DFT results

Crystal	System	Method	Remark	Clamped-film piezoelectric coefficient d33,f along the film normal [pm/V]
Pca2₁ ZrO2 with 6.25% Ba on cation sites, compensated by vacancies on 3.12% of O sites	(001) film, -2% biaxial strain, Zr30Ba2O62 SQS cell, single domain, axis 1 = long axis, axis 3 ∥ P (fluorite reference)	GGA-PBEsol	not checked against measurements; functionals disagree widely	-3.37
polar orthorhombic Hf0.5Zr0.5O2 (space group 29) with a cation-site Sn fraction of 6.25%	(001) film, 0% biaxial strain, Hf15Zr15Sn2O64 SQS cell, single domain, axis 1 = long axis, axis 3 ∥ P (fluorite reference)	GGA-PBEsol	not checked against measurements	-4.59